Computed values

orthorhombic K2Li4BiSb (space group Pmm2), uniaxial strain ∥ [001]: -0.75% | DFT-PBEsol | strain-induced change in total energy: 0.054 meV atom⁻¹ | σ (uniaxial, tension positive): -0.085 GPa
Mg2Hg3Se3Te2 (space group R3m), -1.5% biaxial strain in the (0001) plane | DFT-PBEsol | strain-induced change in total energy: 3.277 meV atom⁻¹ | mean in-plane stress σ∥ (positive = tensile): -1.166 GPa
Al6Si5 (space group R-3c), -2.4% biaxial strain in the (0001) plane | MS-B86bl | strain-induced change in total energy: 11.82 meV atom⁻¹ | mean in-plane stress σ∥ (positive = tensile): -4.136 GPa
α-V2O5, biaxially strained by -1.5% in the (100) plane | MS1 | strain-induced change in total energy: 3.449 meV atom⁻¹ | mean in-plane stress σ∥ (positive = tensile): -2.089 GPa
monoclinic Cu2ZnSiS2Te2 (space group C2), biaxially strained by +0.75% in the (001) plane | vdW-DF-cx | strain-induced change in total energy: 0.801 meV atom⁻¹ | mean in-plane stress σ∥ (positive = tensile): 0.717 GPa
monoclinic AlB2N3 (space group Cm), uniaxial strain ∥ [100]: -3% | r²SCAN+rVV10 | strain-induced change in total energy: 6.881 meV atom⁻¹ | σ (uniaxial, tension positive): -8.253 GPa
trigonal HgZnSSe (space group P3m1), biaxially strained by +1% in the (0001) plane | DFT-PBEsol | strain-induced change in total energy: 1.349 meV atom⁻¹ | mean in-plane stress σ∥ (positive = tensile): 0.905 GPa
cubic BN (space group F-43m), biaxially strained by +1% in the (111) plane | DFT (LDA) | strain-induced change in total energy: 3.870 meV atom⁻¹ | mean in-plane stress σ∥ (positive = tensile): 10.57 GPa
orthorhombic NiAg5 (space group Cmmm), biaxially strained by +0.75% in the (001) plane | MACE-MPA-0 (machine-learned potential) | strain-induced change in total energy: 0.424 meV atom⁻¹ | mean in-plane stress σ∥ (positive = tensile): 0.520 GPa
ZrFeRhGa (space group F-43m), -0.75% biaxial strain in the (001) plane | HSEsol | strain-induced change in total energy: 1.912 meV atom⁻¹ | mean in-plane stress σ∥ (positive = tensile): -2.912 GPa
chalcopyrite AgGaS2 (space group I-42d), uniaxial strain ∥ [001]: +0.75% | DFT-PBEsol | strain-induced change in total energy: 0.135 meV atom⁻¹ | σ (uniaxial, tension positive): 0.278 GPa
Cd4ZnSeTe4 (space group I-4m2), -2.25% biaxial strain in the (001) plane | PBEsol+D3(BJ) | strain-induced change in total energy: 4.709 meV atom⁻¹ | mean in-plane stress σ∥ (positive = tensile): -1.054 GPa
YSc2InN4 (space group P4mm), +2.25% biaxial strain in the (001) plane, other dimensions held | DFT (r2SCAN) | strain-induced change in total energy: 15.82 meV atom⁻¹ | mean in-plane stress σ∥ (positive = tensile): 8.753 GPa
chalcopyrite MgSiP2, +0.75% shear, axes [100] and [001] | AM05 | strain-induced change in total energy: 0.183 meV atom⁻¹ | tangential stress: 0.377 GPa
trigonal BeZnTe2 (space group P3m1), -2.25% biaxial strain parallel to (0001), zero out-of-plane strain | DFT (r2SCAN) | strain-induced change in total energy: 11.68 meV atom⁻¹ | mean in-plane stress σ∥ (positive = tensile): -3.328 GPa
kesterite Cu2ZnGeS4 (space group I-4), biaxially strained by +1% in the (100) plane | PET-OMAD-S+D3(BJ) (machine-learned potential) | strain-induced change in total energy: 0.947 meV atom⁻¹ | mean in-plane stress σ∥ (positive = tensile): 0.855 GPa
CdZnSe2 (space group P-4m2), +2% biaxial strain in the (001) plane, other dimensions held | DFT (r2SCAN) | strain-induced change in total energy: 6.765 meV atom⁻¹ | mean in-plane stress σ∥ (positive = tensile): 2.271 GPa
rhombohedral In4Al3As2Sb5 (space group R3m), uniaxial strain ∥ [0001]: +3% | hybrid DFT (HSE06) | strain-induced change in total energy: 7.766 meV atom⁻¹ | σ (uniaxial, tension positive): 2.692 GPa
tetragonal SiGe (space group P-4m2), uniaxial strain ∥ [100]: +2% | GFN1-xTB (tight binding) | strain-induced change in total energy: 2.874 meV atom⁻¹ | σ (uniaxial, tension positive): 1.947 GPa
antifluorite Mg2Si, +3% biaxial strain parallel to (110), zero out-of-plane strain | DFT (r2SCAN) | strain-induced change in total energy: 16.58 meV atom⁻¹ | mean in-plane stress σ∥ (positive = tensile): 3.897 GPa
rhombohedral Li2HfCl6 (space group R-3), uniaxial strain ∥ [11-20]: -2% | rVV10 | strain-induced change in total energy: 1.274 meV atom⁻¹ | σ (uniaxial, tension positive): -0.928 GPa
rock salt MgO, +1.5% shear, axes [001] and [110] | PET-MAD-S 1.6 (machine-learned potential) | strain-induced change in total energy: 1.035 meV atom⁻¹ | tangential stress: 2.370 GPa
scheelite LuNbO4 (space group I4_1/a), biaxially strained by +1% in the (001) plane | DFT (r2SCAN) | strain-induced change in total energy: 2.709 meV atom⁻¹ | mean in-plane stress σ∥ (positive = tensile): 3.576 GPa
wurtzite GaN (space group P63mc), +4.5% shear strain between [11-20] and [1-100] | DFT (r2SCAN) | strain-induced change in total energy: 8.272 meV atom⁻¹ | tangential stress: 5.178 GPa